Simulation summary

wurtzite AlN, Hf_Al–Mg_Al, charge -1, spin 1/2, about Cs symmetry, nucleus: N with 4 Al at 1.87 to 1.91 Å, 3.66 Å from the atom with the most spin, mean of 2 alike / DD-PBE0 on HSE06 geometries / isotropic ¹⁴N hyperfine coupling a: 15.2 MHz / axial ¹⁴N hyperfine coupling b (A∥ = a + 2b): 1.00 MHz / quadrupole coupling eQVzz/h of ¹⁴N: -0.13 MHz / net spin on the atom (in its Voronoi cell): 0.037 electrons